Computed values

Cu₂HgSnTe₃S (Cm); r2SCAN+rVV10; calculated band gap 0.0 eV
BaSn3S4 (Pm); an optimally tuned hybrid with spin-orbit coupling; calculated band gap 1.3 eV